Q: What does optB88-vdW//rev-vdW-DF2 give for RhCp(CO)2 adsorbed on Rh(211) precovered with 11.2 H per nm² (supercell area of 1.78 nm²) (remark: the same calculation in rev-vdW-DF2 missed its lab check on clean surfaces; an adsorbate's ring lies on the surface, and has nearly left its metal; a bond is so stretched that an adsorbate may be little more than its pieces; it may split as it lands)?
A: The ΔE_ads relative to the clean surface (positive = weaker adsorption) is 1.27 eV.

Task: estimate the r2SCAN+rVV10//rev-vdW-DF2 result for CHOH on Ru(0001) in the presence of preadsorbed acac (2.5 ligands/nm²) (1.59 nm² cell, acac: acetylacetonate) (remark: the same calculation in rev-vdW-DF2 missed its lab check on clean surfaces; an adsorbed state may be short-lived; the clean surface's cell may differ in width).
Answer: ΔE_ads relative to the clean surface (positive = weaker adsorption) -0.06 eV